{"formula": "monoclinic Sb2AsS4Cl", "sg": "#12", "case": "Sb-121 Mossbauer data", "xc": "r2SCAN+rVV10", "⟨δ⟩ relative to InSb [mm/s]": -6.14}
{"formula": "tetragonal Hf8Ti2FeSb5", "sg": "#97", "case": "Sb-121 Mossbauer data", "xc": "r2SCAN", "⟨δ⟩ relative to InSb [mm/s]": 2.60}
{"formula": "hexagonal Ti2NiSb2", "sg": "#194", "case": "Sb-121 Mossbauer data", "xc": "r2SCAN", "⟨δ⟩ relative to InSb [mm/s]": 2.02}
{"formula": "Sr2Pd3GeSb4", "sg": "P-4m2", "case": "121Sb Mössbauer spectrum", "xc": "r2SCAN", "⟨δ⟩ relative to InSb [mm/s]": -0.12}
{"formula": "monoclinic Sb2Te3 (antimony telluride)", "sg": "#12", "case": "Sb-121 Mossbauer data", "xc": "r2SCAN+rVV10", "⟨δ⟩ relative to InSb [mm/s]": -5.16}
{"formula": "monoclinic PtAuSb4", "sg": "#14", "case": "Sb-121 Mossbauer data", "xc": "r2SCAN", "⟨δ⟩ relative to InSb [mm/s]": -1.30}
{"formula": "monoclinic Sr2AgSb2", "sg": "#12", "case": "Sb-121 Mossbauer data", "xc": "r2SCAN+rVV10", "⟨δ⟩ relative to InSb [mm/s]": 1.07}
{"formula": "La2IrPt3Sb4", "sg": "P-4m2", "case": "121Sb Mössbauer spectrum", "xc": "r2SCAN", "⟨δ⟩ relative to InSb [mm/s]": 1.03}
{"formula": "tetragonal Sr2Rh4IrSb3", "sg": "#115", "case": "Sb-121 Mossbauer data", "xc": "r2SCAN", "⟨δ⟩ relative to InSb [mm/s]": 1.68}
{"formula": "tetragonal Sr2ZrRh4Sb3", "sg": "#115", "case": "Sb-121 Mossbauer data", "xc": "r2SCAN", "⟨δ⟩ relative to InSb [mm/s]": 2.12}
{"formula": "HfZr2Ni2Pd2Sb4", "sg": "Pm", "case": "121Sb Mössbauer spectrum", "xc": "r2SCAN", "⟨δ⟩ relative to InSb [mm/s]": 1.90}
{"formula": "monoclinic IrSb2", "sg": "#14", "case": "Sb-121 Mossbauer data", "xc": "r2SCAN", "⟨δ⟩ relative to InSb [mm/s]": 0.29}
{"formula": "RbSb3Se5", "sg": "P21/c", "case": "121Sb Mössbauer spectrum", "xc": "r2SCAN+rVV10", "⟨δ⟩ relative to InSb [mm/s]": -4.70}
{"formula": "tetragonal Hf2GeSb3", "sg": "#115", "case": "Sb-121 Mossbauer data", "xc": "r2SCAN", "⟨δ⟩ relative to InSb [mm/s]": 0.57}
{"formula": "hexagonal CaRh6Sb4", "sg": "#187", "case": "Sb-121 Mossbauer data", "xc": "r2SCAN", "⟨δ⟩ relative to InSb [mm/s]": 2.07}
{"formula": "Hf2Ir2BiSb", "sg": "Pm", "case": "121Sb Mössbauer spectrum", "xc": "r2SCAN", "⟨δ⟩ relative to InSb [mm/s]": 2.81}
{"formula": "cubic Mo3Sb7 (molybdenum antimonide)", "sg": "#229", "case": "Sb-121 Mossbauer data", "xc": "r2SCAN", "⟨δ⟩ relative to InSb [mm/s]": -0.30}
{"formula": "CeUZn2Sb2O2", "sg": "P4mm", "case": "121Sb Mössbauer spectrum", "xc": "r2SCAN", "⟨δ⟩ relative to InSb [mm/s]": 0.87}
{"formula": "triclinic C6H18CoHgN4Sb2Se5", "sg": "#2", "case": "Sb-121 Mossbauer data", "xc": "r2SCAN+rVV10", "⟨δ⟩ relative to InSb [mm/s]": -4.40}
{"formula": "orthorhombic Ca2MnSb2", "sg": "#36", "case": "Sb-121 Mossbauer data", "xc": "r2SCAN+rVV10", "⟨δ⟩ relative to InSb [mm/s]": 1.54}
{"formula": "orthorhombic Ca3Sb2F", "sg": "#62", "case": "Sb-121 Mossbauer data", "xc": "r2SCAN+rVV10", "⟨δ⟩ relative to InSb [mm/s]": 0.83}
{"formula": "orthorhombic Ba2SnSb2", "sg": "#36", "case": "Sb-121 Mossbauer data", "xc": "r2SCAN+rVV10", "⟨δ⟩ relative to InSb [mm/s]": 0.37}
{"formula": "orthorhombic YTaRh2Sb2", "sg": "#31", "case": "Sb-121 Mossbauer data", "xc": "r2SCAN", "⟨δ⟩ relative to InSb [mm/s]": 2.32}
{"formula": "tetragonal Ca5Sb3O", "sg": "#140", "case": "Sb-121 Mossbauer data", "xc": "r2SCAN+rVV10", "⟨δ⟩ relative to InSb [mm/s]": 1.12}